Calculated properties

rhombohedral Bi2GeTe4 (R-3m) | the study of doping limits (r²SCAN+rVV10, against HSE06's band edges) | n-type doping limit below the conduction band minimum 0.59 eV | p-type doping limit above the VBM 0.39 eV
tetragonal Mg31Zn8RuO40 (P4/m) | HSE06 | calculated band gap 3.0 eV
Nb3GaSi5 (P3121), (30-31) surface | r²SCAN | E_vac − EF 4.3 eV
(H3O)SbTe3O12 (R3m) | r²SCAN | volume per atom 13 Å³ per atom
tetragonal ScHfSi (P4/nmm) | r²SCAN | rigidity modulus 54 GPa | Young modulus 138 GPa
(001)-oriented tetragonal Co6Zn2CN surface (P4/mmm) | r²SCAN | Ead of O using r²SCAN -0.46 eV
(001)-oriented monoclinic Ag2Al2TeS3 surface (C2) | r²SCAN | E_surf 0.4 J/m^2
K2Na2GaVN4 (P21/c) | r²SCAN (remark: with most of the surface rearranged) | surface energy weighted by Wulff facet area fractions 0.74 J/m^2 | surface area fraction of the dominant form on the equilibrium crystal shape 40 % | flatness of the equilibrium crystal habit 1.14 | elongation ratio of the Wulff shape 1.49 | Wulff crystal sphericity 0.90 | E_f of a 5 nm nanoparticle -0.436 eV atom⁻¹
orthorhombic Ti13B12 (Cmmm) | r²SCAN | volume per atom 11 Å³ per atom
(11-1)-oriented triclinic AgVWO6 surface (P-1) | r²SCAN | E_surf 0.5 J/m^2
(01-1)-oriented triclinic Zn4GaAl5S12 surface (P1) | r²SCAN | E_surf 0.5 J/m^2
Ba2CBi (Cc), (010) surface | r²SCAN | NH3 adsorption energy ΔE_ads in the molecular state from r2SCAN -0.75 eV
tetragonal BaMgSi (P4/nmm) | GGA-PBEsol | crystal density 3.85 g/cc | Fermi-level density of states 0.11 per eV per atom; vs expt.: density = 3.81 g/cm³ (anti-PbFCl type, directly measured density)
tetragonal Li2InGaTe4 (I-4) | an optimally tuned hybrid (PBE-based) | SR exact-exchange weight from optimal tuning 35.1 % | spread of the Wannier function used for tuning 2.89 Å²
rhombohedral MgFeGe2O6 (R3) | HSE06 | calculated band gap 3.0 eV
NiSn3 (Cmce) | r²SCAN | magnetization M 0.0 μB per atom
BaB2O4 (C2/c) | r²SCAN+rVV10 | ΔEf -2.9 eV atom⁻¹
monoclinic SiB12C2 (Cm) | r²SCAN | ΔEf -0.1 eV atom⁻¹
(001)-oriented orthorhombic Ca3AgSi3 surface (Imm2) | r²SCAN | NH3 adsorption energy ΔE_ads in the molecular state from r2SCAN -0.71 eV
trigonal Ni48Ag13Ge17 (P3) | r²SCAN (remark: the magnetic order is undecided) | magnetization M 0.0 μB per atom
Si3AsN3 (P63mc), (10-10) surface | DD-RSH-CAM, as a correction to r²SCAN | ionisation energy of the most stable surface (DD-RSH-CAM) 6.48 eV | depth of the DD-RSH-CAM conduction band minimum below the vacuum level 3.09 eV
tetragonal K2La3Co8Ge8 (I4/mmm) | r²SCAN+rVV10 | crystal density 6.59 g/cc | E_compound − E_competing phases 57 meV per atom | atomization energy per atom 4.53 eV atom⁻¹ | Fermi-level density of states 0.55 per eV per atom
(110)-oriented monoclinic LiCaB9 surface (C2/m) | r²SCAN | E_surf 2.0 J/m^2
trigonal Ta2PtS6 (P-3m1) | r²SCAN | crystal density 6.66 g/cc | E_compound − E_competing phases 66 meV per atom | atomization energy per atom 5.26 eV atom⁻¹ | Fermi-level density of states 0.40 per eV per atom